DFT results

According to B3LYP, BaSrHfTiO6 [Pmmm, #47] (remark: doubtful: it includes the strain energy of another functional's geometry) has a mixing enthalpy with respect to Cmmm BaSrHf2O6 and Cmmm BaSrTi2O6 of 10.79 meV atom⁻¹.